Formula & Symmetry & Case & Method & Electron affinity χ [eV] \\
\hline
CdHgSTe & R3m & (11-20) surface, 8.7 Å film & PBEsol & 4.46 \\